When AuPd8Si2 in No. 71 is calculated with r2SCAN meta-GGA, the average Bader volume of Pd is 15.6 Å³, the average Bader volume of Au is 17.1 Å³ and the average Bader volume of Si is 11.0 Å³. When Rh6CrV in No. 123 is calculated with r2SCAN meta-GGA, the average Bader volume of V is 9.1 Å³, the average Bader volume of Cr is 9.6 Å³ and the average Bader volume of Rh is 14.9 Å³. When Sc2Mg2Ag2CdTl in P-4m2 is calculated with r2SCAN meta-GGA, the average Bader volume of Sc is 12.5 Å³, the average Bader volume of Mg is 6.6 Å³, the average Bader volume of Ag is 29.2 Å³, the average Bader volume of Cd is 31.0 Å³ and the average Bader volume of Tl is 33.8 Å³. We ran r2SCAN meta-GGA on VTi4S8 in No. 166 and found that its average Bader volume of Ti is 9.0 Å³, its average Bader volume of V is 10.5 Å³ and its average Bader volume of S is 24.0 Å³. We ran r2SCAN meta-GGA on Ir3Te4Se2 in C2/m and found that its average Bader volume of Ir is 19.8 Å³, its average Bader volume of Te is 25.6 Å³ and its average Bader volume of Se is 22.9 Å³. We ran r2SCAN+rVV10 on LiNpCl6 in C2/m and found that its average Bader volume of Li is 3.7 Å³, its average Bader volume of Np is 16.9 Å³ and its average Bader volume of Cl is 30.8 Å³. We ran r2SCAN meta-GGA on Ru2GeSb in Pmc21 and found that its average Bader volume of Ru is 17.0 Å³, its average Bader volume of Ge is 14.6 Å³ and its average Bader volume of Sb is 17.9 Å³. When Y2NiAl8 in P4/mmm is calculated with r2SCAN meta-GGA, the average Bader volume of Y is 15.4 Å³, the average Bader volume of Ni is 28.3 Å³ and the average Bader volume of Al is 17.2 Å³. We ran r2SCAN+U+rVV10 on Fe2RbCsBr8 in No. 2 and found that its average Bader volume of Cs is 39.0 Å³, its average Bader volume of Rb is 29.6 Å³, its average Bader volume of Fe is 12.2 Å³ and its average Bader volume of Br is 40.8 Å³. We ran r2SCAN+rVV10 on Tl2TeI8 in No. 12 and found that its average Bader volume of Tl is 29.6 Å³, its average Bader volume of Te is 23.3 Å³ and its average Bader volume of I is 48.2 Å³. When Mg3Ca4Sr2Ba3Si6O24 in No. 143 is calculated with r2SCAN meta-GGA, the average Bader volume of Ba is 22.5 Å³, the average Bader volume of Sr is 15.4 Å³, the average Bader volume of Ca is 11.9 Å³, the average Bader volume of Mg is 4.5 Å³, the average Bader volume of Si is 2.8 Å³ and the average Bader volume of O is 14.8 Å³. When AlSO5H in No. 15 is calculated with r2SCAN meta-GGA, the average Bader volume of Al is 3.2 Å³, the average Bader volume of H is 1.8 Å³, the average Bader volume of S is 3.2 Å³ and the average Bader volume of O is 13.7 Å³. We ran r2SCAN+rVV10 on SmH2Br in No. 166 and found that its average Bader volume of Sm is 16.7 Å³, its average Bader volume of H is 8.0 Å³ and its average Bader volume of Br is 33.5 Å³. When Sn2CuPdBa in No. 129 is calculated with r2SCAN meta-GGA, the average Bader volume of Ba is 26.2 Å³, the average Bader volume of Pd is 24.3 Å³, the average Bader volume of Cu is 18.4 Å³ and the average Bader volume of Sn is 25.6 Å³. We ran r2SCAN meta-GGA on Ru2HoSi2 in No. 139 and found that its average Bader volume of Ho is 15.5 Å³, its average Bader volume of Ru is 19.4 Å³ and its average Bader volume of Si is 13.8 Å³. We ran r2SCAN+rVV10 on La6Sb5As in C2/m and found that its average Bader volume of La is 24.3 Å³, its average Bader volume of Sb is 44.5 Å³ and its average Bader volume of As is 38.6 Å³. We ran r2SCAN meta-GGA on HfGdN2 in No. 166 and found that its average Bader volume of Gd is 14.9 Å³, its average Bader volume of Hf is 11.2 Å³ and its average Bader volume of N is 13.3 Å³. We ran r2SCAN+U on Ti2Ni2SrO7 in No. 42 and found that its average Bader volume of Sr is 16.1 Å³, its average Bader volume of Ni is 8.4 Å³, its average Bader volume of Ti is 6.8 Å³ and its average Bader volume of O is 12.2 Å³. When Ti3Rb3P7S25 in No. 173 is calculated with r2SCAN+rVV10, the average Bader volume of Rb is 29.9 Å³, the average Bader volume of Ti is 8.9 Å³, the average Bader volume of P is 10.1 Å³ and the average Bader volume of S is 30.9 Å³. We ran r2SCAN+rVV10 on LiGaN4H8 in No. 14 and found that its average Bader volume of Li is 3.3 Å³, its average Bader volume of Ga is 10.1 Å³, its average Bader volume of N is 17.5 Å³ and its average Bader volume of H is 4.1 Å³. We ran r2SCAN meta-GGA on BiIn7Rb2 in No. 115 and found that its average Bader volume of Rb is 28.6 Å³, its average Bader volume of In is 32.5 Å³ and its average Bader volume of Bi is 38.4 Å³. We ran r2SCAN+rVV10 on TlPbSnBr6 in P-31c and found that its average Bader volume of Tl is 32.4 Å³, its average Bader volume of Pb is 25.7 Å³, its average Bader volume of Sn is 18.7 Å³ and its average Bader volume of Br is 40.7 Å³. When InAuPtTe3 in No. 63 is calculated with r2SCAN+rVV10, the average Bader volume of Pt is 21.4 Å³, the average Bader volume of Au is 23.9 Å³, the average Bader volume of In is 20.9 Å³ and the average Bader volume of Te is 27.8 Å³. When Zn2CuLa3 in No. 123 is calculated with r2SCAN meta-GGA, the average Bader volume of La is 25.2 Å³, the average Bader volume of Cu is 25.3 Å³ and the average Bader volume of Zn is 26.7 Å³. We ran r2SCAN+U+rVV10 on CsCrGe2Cl8 in P-3 and found that its average Bader volume of Cs is 37.0 Å³, its average Bader volume of Cr is 9.0 Å³, its average Bader volume of Ge is 18.2 Å³ and its average Bader volume of Cl is 29.5 Å³. We ran r2SCAN+rVV10 on Na3SrEu2Sb3 in Amm2 and found that its average Bader volume of Na is 10.2 Å³, its average Bader volume of Sr is 22.7 Å³, its average Bader volume of Eu is 25.4 Å³ and its average Bader volume of Sb is 57.0 Å³. When Pt3Rb2S4 in No. 69 is calculated with r2SCAN+rVV10, the average Bader volume of Rb is 27.3 Å³, the average Bader volume of Pt is 21.3 Å³ and the average Bader volume of S is 25.3 Å³. We ran r2SCAN meta-GGA on InAu5Ca in No. 119 and found that its average Bader volume of Ca is 13.7 Å³, its average Bader volume of Au is 22.1 Å³ and its average Bader volume of In is 16.0 Å³. When Mg24Tm5 in No. 217 is calculated with r2SCAN meta-GGA, the average Bader volume of Tm is 24.9 Å³ and the average Bader volume of Mg is 20.2 Å³. When CuBa2F6 in No. 64 is calculated with r2SCAN+U, the average Bader volume of Ba is 23.0 Å³, the average Bader volume of Cu is 8.9 Å³ and the average Bader volume of F is 13.5 Å³. When Au2Rb2Cs6O in No. 12 is calculated with r2SCAN meta-GGA, the average Bader volume of Cs is 53.6 Å³, the average Bader volume of Rb is 119.0 Å³, the average Bader volume of Au is 59.8 Å³ and the average Bader volume of O is 20.1 Å³. When TiCrRuAl in F-43m is calculated with r2SCAN meta-GGA, the average Bader volume of Ti is 9.8 Å³, the average Bader volume of Cr is 13.8 Å³, the average Bader volume of Ru is 24.9 Å³ and the average Bader volume of Al is 8.3 Å³.